DFT results

MgO [Fm-3m], La on Mg's site, charge +1, no free-carrier scattering, 1e20 defects/cm³
functional: HSE06 (partly with r²SCAN force constants) + T-matrix and Boltzmann transport
remark: the same calculation in r2SCAN missed its lab check on dopants that give free carriers; the defect's scattering is probably a little low
lattice thermal conductivity κL at 300 K including only the force-constant perturbation of the defect: 38.9 W/(m·K)

4H-silicon carbide, Ge-for-C substitution (Ge_C), 4H polytype, hexagonal (h) C site, charge +2, 2 unpaired electrons, no free-carrier scattering, 1e20 defects/cm³, averaged over directions
functional: HSE06 (partly with r²SCAN force constants) + T-matrix and Boltzmann transport
remark: the same calculation in r2SCAN missed its lab check on dopants that give free carriers; leaves out scattering by the defect's spin or reorientation; rough, as its electronic state depends on the k-points; the force constants are rough
lattice thermal conductivity at 300 K with defect scattering from the mass difference only: 213 W/(m·K)

ZnInGaO4 (indium gallium zinc oxide) [#160], ordered model
functional: HSE06 (partly with r²SCAN force constants) + Boltzmann transport (3- and 4-phonon and isotope scattering)
remark: not checked against measurements; the real, disordered material conducts heat much less well
phonon thermal conductivity normal to the c-axis at 300 K: 28.3 W/(m·K)
lattice thermal conductivity along the c axis at 300 K: 19.6 W/(m·K)

monoclinic gallium oxide, Er-for-Ga substitution (Er_Ga), octahedral Ga site, neutral, 1e20 defects/cm³, axes b < c < a
functional: PBEsol (partly with r²SCAN force constants) + T-matrix and Boltzmann transport
remark: the same calculation in r2SCAN missed its lab check
κL along a at 300 K: 9.64 W/(m·K)
phonon thermal conductivity in the b direction at 300 K: 16.3 W/(m·K)
lattice thermal conductivity perpendicular to the ab plane at 300 K: 12.3 W/(m·K)